Calculated properties

Cr (Im-3m), Co substituting for Cr, 12.5% Co by LDA => D(E) averaged from about 0.4 eV below to about 0.4 eV above E_F 0.946 states/eV per atom, degree of spin polarisation around E_F 8.70 %, net spin magnetic moment per cell 2.325 μB, largest single-site spin moment (m_max) 0.996 μB
intermetallic VPd12 (Im-3, No. 204) by LDA => D(E) averaged from about 0.4 eV below to about 0.4 eV above E_F 1.286 states/eV per atom
ordered YAs0.75Sb0.25 (Cmmm, No. 65), V(Y)^{×} defect (next to 4 As and 2 Sb), supercell of 32 atoms by rMS-RPBEl => D(E) averaged from about 0.4 eV below to about 0.4 eV above E_F 0.276 states/eV per atom
NbTiCN (P-6m2, No. 187), P(C) defect (next to 5 Nb), P doping level: 8.33% by mTASK => D(E) averaged from about 0.4 eV below to about 0.4 eV above E_F 0.444 states/eV per atom